| formula | symmetry | case | functional | ⁶⁹Ga nuclear quadrupole coupling eQV_zz/h [MHz] | N↑ − N↓ in the atom's Voronoi cell [electrons] |
|---|---|---|---|---|---|
| wurtzite GaN | P6₃mc, no. 186 | hydrogen–iron defect pair (Hᵢ–Fe_Ga), charge 0, spin 2, about Cs symmetry, nucleus: Ga with 4 N at 1.94 to 1.96 Å, 2.93 Å from the atom with the most spin, mean of 2 alike | r2SCAN on HSE06 geometries | -3.30 | 0.010 |